DFT results

monoclinic BaZrV2O8 in No. 12 | r2SCAN with spin–orbit coupling | valence-band spin splitting: 0.00 meV | coefficient α of the SOC-induced valence-band spin splitting: 0.00 eV Å | CB spin splitting: 0.00 meV | linear spin-splitting coefficient of the conduction band: 0.00 eV Å
K2Ce(PO4)2 in P21/c | r2SCAN with spin–orbit coupling | valence-band spin splitting: 0.00 meV | coefficient α of the SOC-induced valence-band spin splitting: 0.00 eV Å | CB spin splitting: 0.00 meV | linear spin-splitting coefficient of the conduction band: 0.00 eV Å
monoclinic Na14Al4O13 in No. 14 | r2SCAN with spin–orbit coupling | valence-band spin splitting: 0.00 meV | coefficient α of the SOC-induced valence-band spin splitting: 0.00 eV Å | CB spin splitting: 0.00 meV | linear spin-splitting coefficient of the conduction band: 0.00 eV Å
monoclinic C10H12Ag2N2O6S8 in No. 14 | r2SCAN with spin–orbit coupling | valence-band spin splitting: 0.00 meV | coefficient α of the SOC-induced valence-band spin splitting: 0.00 eV Å | CB spin splitting: 0.00 meV | linear spin-splitting coefficient of the conduction band: 0.00 eV Å